low-density non-crystalline InGaZnO4 (mass density 5.24 g/cm³), O atom (of a hydroxyl; neighbours Zn at 1.96 Å (which has 4 O), In at 2.13 Å (5 O); H at 0.966 Å; 0.97 Å from the defect) at interstitial H (charge +1; as a hydroxyl; nearest metals Zn at 2.5 Å, In at 2.7 Å, Ga at 3.2 Å, Ga at 3.4 Å and Zn at 3.5 Å) by LAK with a full core hole on r2SCAN geometries (remark: such values missed their lab check; a learned potential made the glass) → defect-induced shift of the same atom's O K-edge onset 2.16 eV, centre-of-gravity shift of the O K-edge absorption spectrum with respect to the same atom in the defect-free cell 0.87 eV